Compound, Space group, Case, Method, Result
CdHgS4Zn2, #156, under biaxial strain of +2.4% in the (0001) plane, DFT (PBEsol), lattice constant a 4.039 Å; lattice constant c 12.88 Å; density 5.222 g/cm³; mean distance to the nearest neighbour 2.394 Å; shortest distance from Hg to its first shell of neighbours 2.526 Å; longest distance from Hg to its first shell of neighbours 2.529 Å
Au3CFe2, #212, -, DFT (PBE), lattice constant a 7.020 Å
Al2O6SnSr, #121, at a pressure of 4 GPa, r2SCAN meta-GGA, lattice constant a 5.231 Å; lattice constant c 7.387 Å; density 5.854 g/cm³; mean distance to the nearest neighbour 1.970 Å; shortest distance from O to its first shell of neighbours 1.847 Å; longest distance from O to its first shell of neighbours 2.094 Å
As4CMoW4, #156, -, DFT (PBEsol), lattice constant a 3.182 Å; lattice constant c 16.71 Å; density 12.96 g/cm³; mean distance to the nearest neighbour 2.454 Å